{"formula": "Ti2NbAl2", "sg": "Pmn21", "xc": "r²SCAN", "total magnetic moment per atom [μB/atom]": 0.00}
{"formula": "NiC", "sg": "F-43m", "xc": "r²SCAN+rVV10", "total magnetic moment per atom [μB/atom]": 0.00}
{"formula": "BiAuSc2O6", "sg": "C2/m", "xc": "r²SCAN+rVV10", "total magnetic moment per atom [μB/atom]": 0.00}
{"formula": "Ta4Nb2Mn7", "sg": "R-3m", "xc": "r²SCAN", "total magnetic moment per atom [μB/atom]": 0.00}